Computed values

When tetragonal Co2LaSb2 in I4/mmm is calculated with r²SCAN, the mean Bader charge (La) is 1.52 e, the mean Bader charge (Co) is -0.23 e and the mean Bader charge (Sb) is -0.53 e.
We ran r²SCAN on orthorhombic AlMg in Pmma and found that its mean Bader charge (Mg) is 1.48 e and its mean Bader charge (Al) is -1.48 e.
When orthorhombic GaY in Cmcm is calculated with r²SCAN, the mean Bader charge (Y) is 1.57 e and the mean Bader charge (Ga) is -1.57 e.
When Ca6Al7O16 in I-43d is calculated with r²SCAN, the mean Bader charge (Ca) is 1.59 e, the mean Bader charge (Al) is 2.56 e and the mean Bader charge (O) is -1.71 e.
When orthorhombic Pt2Mg5La in Immm is calculated with r²SCAN, the mean Bader charge (La) is 1.53 e, the mean Bader charge (Mg) is 1.23 e and the mean Bader charge (Pt) is -3.85 e.
We ran r²SCAN+rVV10 on monoclinic Rb3BS3 in P21/c and found that its mean Bader charge (Rb) is 0.81 e, its mean Bader charge (B) is 1.69 e and its mean Bader charge (S) is -1.37 e.
When orthorhombic ZnCo3Mn2 in Cmmm is calculated with r²SCAN, the mean Bader charge (Mn) is 0.45 e, the mean Bader charge (Co) is -0.31 e and the mean Bader charge (Zn) is 0.01 e.
We ran r²SCAN on SrHg2 in Imma and found that its mean Bader charge (Sr) is 1.42 e and its mean Bader charge (Hg) is -0.71 e.
When Sc3SbSe2 in C2/c is calculated with r²SCAN, the mean Bader charge (Sc) is 1.59 e, the mean Bader charge (Sb) is -1.69 e and the mean Bader charge (Se) is -1.54 e.
When orthorhombic Ni5BaP3 in Cmcm is calculated with r²SCAN, the mean Bader charge (Ba) is 1.24 e, the mean Bader charge (Ni) is 0.12 e and the mean Bader charge (P) is -0.61 e.
We ran r²SCAN+rVV10 on Y6CuTe2 in P-62m and found that its mean Bader charge (Y) is 1.01 e, its mean Bader charge (Cu) is -2.34 e and its mean Bader charge (Te) is -1.86 e.
We ran r²SCAN on orthorhombic ZnAu2Ca2 in Immm and found that its mean Bader charge (Ca) is 1.39 e, its mean Bader charge (Au) is -1.35 e and its mean Bader charge (Zn) is -0.09 e.